We ran PBEsol on ordered Hg₀.₅Zn₀.₅S₀.₈₇₅Se₀.₁₂₅ (P3m1, #156) and found that its formation energy from the elements is -0.47 eV atom⁻¹.

We ran optB88-vdW on Hf₂WSe₄Te₂ (P3m1, #156) (remark: doubtful: it includes the strain energy of another functional's geometry) and found that its formation energy from the elements is -0.81 eV atom⁻¹.

We ran r2SCAN+D4 on Rb2TeS2 (Cmc21) (remark: doubtful: it includes the strain energy of another functional's geometry) and found that its formation energy from the elements is -1.00 eV atom⁻¹.

When FrTl₂NbS₄ (I-42m, #121) is calculated with PBEsol+SOC (remark: doubtful: it includes the strain energy of another functional's geometry), the formation energy from the elements is -0.77 eV atom⁻¹.

When Al₃ScO₆ (R-3, #148) is calculated with r2SCAN+D3(BJ), the formation energy from the elements is -3.26 eV atom⁻¹.

When Au2CuAg2Sn (R3m) is calculated with PET-MAD-S 1.6 (machine-learned potential), the formation energy from the elements is 0.14 eV atom⁻¹.

We ran HSE06 on TiZr₅N₆ (P4/mmm, #123) and found that its formation energy from the elements is -1.81 eV atom⁻¹.

We ran HSE06 on Co₃NiGeSi₃ (R3, #146) and found that its formation energy from the elements is -0.27 eV atom⁻¹.

We ran HSE06 on AlB4P4Sb (Imm2) (remark: doubtful: it includes the strain energy of another functional's geometry) and found that its formation energy from the elements is -0.18 eV atom⁻¹.

We ran RPA@r2SCAN on ordered SnS₀.₂₅Se₀.₅Te₀.₂₅ (R3m, #160) and found that its formation energy from the elements is -0.39 eV atom⁻¹.

When LuNbS₄ (C2/c, #15) is calculated with PBEsol, the formation energy from the elements is -1.32 eV atom⁻¹.

When WTiSi (Pmmn, #59) is calculated with PET-MAD-S 1.6 (machine-learned potential), the formation energy from the elements is -0.50 eV atom⁻¹.